Fe-Co-Ni compound FeCo5Ni2 [#139], (100) surface plane, 5.2 Å film
functional: WC
mean density of states in a window of roughly ±0.2 eV centred on EF: 1.522 states/eV per atom
spin polarization around the Fermi energy: -76.83 %
maximum local spin moment: 2.976 μ_B

TiNiGeSi [#31], (100) surface plane, 3.8 Å film
functional: vdW-DF-cx
mean density of states in a window of roughly ±0.2 eV centred on EF: 0.625 states/eV per atom

molybdenum nickel silicide (MoNi2Si3) [#160], (11-20) surface plane, 5.6 Å film
functional: DFT-r2SCAN
mean density of states in a window of roughly ±0.2 eV centred on EF: 0.698 states/eV per atom

calcium magnesium copper phosphide (CaMgCu2P2) [#164]
functional: r²SCAN+D4
mean density of states in a window of roughly ±0.2 eV centred on EF: 0.055 states/eV per atom

silver germanide (Ag8Ge), (100) thin film, about 9 Å thick, with Li for the outermost Ag
functional: DFT-HSE06
remark: doubtful
mean density of states in a window of roughly ±0.2 eV centred on EF: 0.373 states/eV per atom

SrMg2Pt [Cmcm], (001) surface, 16.2 Å film
functional: vdW-DF-C09
mean density of states in a window of roughly ±0.2 eV centred on EF: 0.490 states/eV per atom

Mg-Sc-Zn compound MgScZn3 [#63], (001) surface plane, 6.5 Å film
functional: DFT-HSE06
remark: doubtful
mean density of states in a window of roughly ±0.2 eV centred on EF: 0.509 states/eV per atom

Zr3SiO [#63], (100) surface plane, 3.5 Å film
functional: DFT-PBEsol
mean density of states in a window of roughly ±0.2 eV centred on EF: 0.643 states/eV per atom

Ti2InN [P63/mmc], (11-20) surface, 6.1 Å film
functional: DFT-PBEsol
mean density of states in a window of roughly ±0.2 eV centred on EF: 0.640 states/eV per atom

Gd2AgZn [P4/mmm], (110) surface, 10.1 Å film
functional: SOGGA
mean density of states in a window of roughly ±0.2 eV centred on EF: 1.255 states/eV per atom
spin polarization around the Fermi energy: -5.51 %
maximum local spin moment: 6.879 μ_B

Co-Cu-Al compound Co2CuAl2 [#139], (110) surface plane, 4.0 Å film
functional: vdW-DF2
mean density of states in a window of roughly ±0.2 eV centred on EF: 0.711 states/eV per atom
spin polarization around the Fermi energy: -41.74 %
maximum local spin moment: 1.181 μ_B

Zr4GaPN2 [#187], (11-20) surface plane, 5.0 Å film
functional: DFT-HSE06
mean density of states in a window of roughly ±0.2 eV centred on EF: 0.267 states/eV per atom

La-Zr-Cu compound LaZrCu [#63], (100) surface plane, 10.1 Å film
functional: DFT-PBEsol
mean density of states in a window of roughly ±0.2 eV centred on EF: 1.077 states/eV per atom

Mg-Sc-Al compound Mg3Sc4Al [#123], (110) surface plane, 9.9 Å film
functional: vdW-DF2
mean density of states in a window of roughly ±0.2 eV centred on EF: 1.402 states/eV per atom

Sr2Ag2In [C2/c], (100) surface, 5.1 Å film
functional: DFT-r2SCAN
mean density of states in a window of roughly ±0.2 eV centred on EF: 0.672 states/eV per atom

NaCl-type dysprosium monosulfide, (110) surface plane, 3.9 Å film
functional: r²SCAN+SOC
remark: not the ground state
mean density of states in a window of roughly ±0.2 eV centred on EF: 1.987 states/eV per atom
maximum local spin moment: 4.293 μ_B
largest orbital moment magnitude on any atom: 0.869 μ_B